DFT results

Calculations on CsRbCu2ZrSe4 (P2, monoclinic) with r2SCAN+rVV10 shifted to the HSE06 gap yield a direct optical absorption onset E_onset at 1 μm⁻¹ of 3.02 eV, a theoretical E_onset − Eg of 0.38 eV, a direct optical absorption onset E_onset at 10 μm⁻¹ of 3.50 eV, a direct optical absorption coefficient α at λ = 589 nm of 0.00 per μm and a photovoltaic efficiency limit of a 0.5 μm film from direct optical transitions of 3.7 %.
Calculations on silicon(II) chloride (Pnma, orthorhombic) with r2SCAN+rVV10 shifted to the HSE06 gap yield a direct optical absorption onset E_onset at 1 μm⁻¹ of 2.85 eV, a theoretical E_onset − Eg of 0.08 eV, a direct optical absorption onset E_onset at 10 μm⁻¹ of 2.91 eV, a direct optical absorption coefficient α at λ = 589 nm of 0.00 per μm and a photovoltaic efficiency limit of a 0.5 μm film from direct optical transitions of 6.1 %.
Calculations on ZnS2O6F2 (P-3) with r2SCAN+rVV10 shifted to the HSE06 gap yield a direct optical absorption onset E_onset at 1 μm⁻¹ of 8.53 eV, a theoretical E_onset − Eg of 1.16 eV, a direct optical absorption onset E_onset at 10 μm⁻¹ of 9.15 eV, a direct optical absorption coefficient α at λ = 589 nm of 0.00 per μm and a photovoltaic efficiency limit of a 0.5 μm film from direct optical transitions of 0.0 %.
With r2SCAN+rVV10 shifted to the HSE06 gap, we obtain for Cs2Si2Se5 (C2/c, monoclinic) a direct optical absorption onset E_onset at 1 μm⁻¹ of 3.77 eV, a theoretical E_onset − Eg of 0.22 eV, a direct optical absorption onset E_onset at 10 μm⁻¹ of 3.96 eV, a direct optical absorption coefficient α at λ = 589 nm of 0.00 per μm and a photovoltaic efficiency limit of a 0.5 μm film from direct optical transitions of 0.5 %.